SrNiGe3 [I4mm, no. 107] / r2SCAN meta-GGA / single-crystal elastic constant C11: 133 GPa / single-crystal elastic constant C12: 59.3 GPa / single-crystal elastic constant C13: 55.5 GPa / single-crystal elastic constant C33: 144 GPa / single-crystal elastic constant C44: 50.7 GPa / single-crystal elastic constant C66: 47.3 GPa